Simulation summary

HSE06 ΔSCF on r2SCAN+rVV10 geometries predicts that an I atom (bonded to Si, and to Hf of the surface; accepting an H bond from O) of intact adsorbed SiI4 on amorphous HfO2 with 6.7 OH per nm² (coverage 0.84 per nm²) (remark: not checked against measurements; one small patch, and a learned potential made the glass; at best metastable, as a reacted form is lower) has an I 3d5/2 core-level shift (CLS) from the line of I bound to Si in gas-phase SiI4 of -3.18 eV.